Formula  System  Method  Shortest nonbonded distance from adsorbate O to surface Zn [Å]
W(CO)6 adsorbed on hydroxylated wurtzite ZnO(10-10), with 3.0 terminal OH, 3.0 bridging OH and 3.0 H2O per nm²  coverage 0.75 per nm², intact  r2SCAN+rVV10  3.25